Computed values

the second transition state in the aqueous cleavage of the Si-C bond of Si(OH)2F-CH2SiH3 (a cluster model of SiC or SiCO) by water (3 further explicit waters, in pure water, associative path; at this point: Si-C breaks and 3 H transfers) was studied in B3LYP-D4/C-PCM, where its Si-C distance (bond to the leaving group) equals 2.137 Å and its magnitude of the imaginary frequency equals 1203 cm-1.

Within B3LYP-D4/C-PCM, the first transition state in the aqueous cleavage of the Si-C bond of Si(OH)3-CH2SiH3 (a cluster model of SiC or SiCO) by acid hydrolysis with H3O⁺ (no further explicit waters, etchant at 1 mol/L, direct path with no adduct; at this point: H transfer) is found to have a Si-C distance (bond to the leaving group) of 1.902 Å and a magnitude of the imaginary frequency of 1255 cm-1.